## L21 Co2FeAl, Ir_Co, 1 in 16
TM results
remark: doubtful: it includes the strain energy of another functional's geometry
ΔE_sub: -0.16 eV

## Mo4GaTe4S4 (I-4m2), Se substituting for S, 1 in 8
DFT (PBEsol) results
ΔE_sub: 0.35 eV

## Ni8AgCu4Sn3 (Pmmm), In_Sn (site 1 of 2), 1 in 6
r2SCAN meta-GGA results
ΔE_sub: 0.17 eV

## Cd3ZnS2Se2 (Cmm2), As_Se, 1 in 8
r²SCAN+D4 results
ΔE_sub: 2.35 eV

## Ti2TaNbC4 (Pmmm), N_C (next to 2 Ta and 4 Ti), 1 in 16
DFT (PBEsol) results
ΔE_sub: -1.74 eV

## Y2RuNi3P4 (P-4m2), As_P (site 2 of 3), 1 in 16
PET-OMAD-S (machine-learned potential) results
ΔE_sub: 0.80 eV

## cubic MgO2, Sb_Mg, 1 in 16
HSE06 hybrid DFT results
ΔE_sub: 8.46 eV

## InBi (P4/nmm), Zr_In, 1 in 16
HSE06 hybrid DFT results
remark: doubtful: it relaxed to a cell whose proportions differ from the given one's by over 8%
ΔE_sub: 0.02 eV

## ZnBi2MnO6 (R3), Hg_Zn, 1 in 4
DFT-LDA results
remark: doubtful: it includes the strain energy of another functional's geometry
ΔE_sub: 3.34 eV

## stannite Cu2HgSnSe4 (I-42m), Pt_Sn, 1 in 4
HSE06 hybrid DFT results
remark: doubtful: it includes the strain energy of another functional's geometry
ΔE_sub: 2.31 eV

## Sc5ZrRh6 (C2/m), Ag_Rh (next to 6 Sc and 2 Zr), 1 in 18
HSE06 hybrid DFT results
ΔE_sub: 2.42 eV

## LN-type ZnTiO3, Pt_Zn, 1 in 8
r²SCAN+rVV10+SOC results
ΔE_sub: 4.44 eV

## Y2Pd4CuGa3 (C222), Ag_Pd (site 2 of 3), 1 in 12
HSE06 hybrid DFT results
ΔE_sub: 1.57 eV

## CsRbNa2S2 (P4mm), Li_Na, 1 in 8
PET-OMat-S (machine-learned potential) results
ΔE_sub: -0.20 eV

## SiO2 (P6322), Na_Si, 1 in 12
DFT (PBEsol) results
remark: doubtful: the cell's symmetry or starting geometry may have kept it from a lower structure
ΔE_sub: 11.59 eV

## Na2CdSTe (P3m1), Hg substituting for Cd, 1 in 9
r2SCAN meta-GGA results
ΔE_sub: 0.83 eV

## In3S4 (I41/amd), Cd_In (6-fold site), 1 in 12
PET-MAD-S 1.6 (machine-learned potential) results
remark: doubtful
ΔE_sub: -0.80 eV

## YNiP2 (I-4m2), As_P, 1 in 18
DFT-LDA results
remark: doubtful: it includes the strain energy of another functional's geometry
ΔE_sub: 0.47 eV

## TiMo3 (Fm-3m), Sc_Ti, 1 in 8
r2SCAN meta-GGA results
ΔE_sub: 1.12 eV

## Ta5Al3 (Fmmm), Sc_Ta (14-fold site), 1 in 20
r2SCAN meta-GGA results
ΔE_sub: 0.51 eV

## La6Sn2NO (Fm-3m), P_N, 1 in 4
PET-OMAD-S (machine-learned potential) results
ΔE_sub: 1.40 eV

## Te4O9 (R-3), Ir_Te (6-fold site), 1 in 16
r2SCAN meta-GGA results
remark: doubtful: it includes the strain energy of another functional's geometry
ΔE_sub: 2.02 eV

## Ag2CuPSe4 (I-4), As_P, 1 in 5
DFT (PBEsol) results
ΔE_sub: 0.27 eV

## Ga4Al3As4Sb3 (P1), Sn_As (site 3 of 4), 1 in 8
PET-MAD-S 1.6+D3(BJ) (machine-learned potential) results
ΔE_sub: 1.55 eV